Formula	Space group	Case	Theory	Remark	Result
CoCr3 (001)	Cmcm, orthorhombic	d_slab = 6.0 Å	PBEsol	doubtful	⟨d_NN⟩ 2.362 Å; film thickness measured between the outermost atomic centers 3.985 Å; minimum atomic pair distance r_min 2.297 Å
Ag3W5 (100)	Immm, orthorhombic	d_slab = 5.0 Å	PBEsol	doubtful: the cell's symmetry or starting geometry may have kept it from a lower structure	work function φ 4.20 eV
K2CaHfSe4	P2/m	Sr substituting for K (site 2 of 2), 1 in 8	r2SCAN	-	ΔE_sub -1.20 eV
Pt3Ni2Pd4	Fmm2, orthorhombic	-	vdW-DF-cx	-	computed bandgap energy 0.00 eV